First-principles data

compound, space group, case, method, remark, conduction-band effective mass [m0]
smithsonite (ZnCO3), R-3c, +1.5% biaxial strain in the (0001) plane, DFT (PBEsol), -, 0.65
Ba2MgCl4I2, "I4/mmm, tetragonal", 1 GPa, DFT (PBEsol), -, 0.61
β-GaAlO3, -, -, DFT (PBE), -, 0.32
Ga3Al3P5As, "P3m1, trigonal", "under biaxial strain of +1% in the (0001) plane, other dimensions fixed", RPBE, -, 0.16
cesium calcium hydride, "Pm-3m, cubic", (111) in-plane biaxial strain of +1%, r2SCAN+D4, -, 0.47
YAlN2, "P4/mmm, tetragonal", -, DFT (PBEsol), -, 0.07
lithium indium oxide, "I41/amd, tetragonal", "under biaxial strain of +2.4% in the (001) plane, other dimensions fixed", DFT (PBEsol), -, 0.28
ScLuAl2O6, "Pmma, orthorhombic", 4 GPa, DFT (PBEsol), -, 1.40
YSc2InN4, R-3m, -, DFT (r2SCAN), -, 0.42
ScAgBr4, "P2/m, monoclinic", -, vdW-DF-C09, doubtful, 1.42
Pb7S6Se, "C2/m, monoclinic", -, DFT (r2SCAN), doubtful, 0.17
Sr3ZrTi2O9, "P-3m1, trigonal", -, DFT (PBEsol), -, 0.57